Calculated properties

Calculations on fcc Ta with optB88-vdW (remark: doubtful: it includes the strain energy of another functional's geometry) yield an energy relative to the Cccm structure of 144.6 meV/atom.